First-principles data

According to DFT (PBE), BaPbTi<sub>2</sub>O<sub>6</sub> (P4mm) has an energy of mixing from PbTiO3 and BaTiO3 in the P4mm structure of 2.161 meV/atom.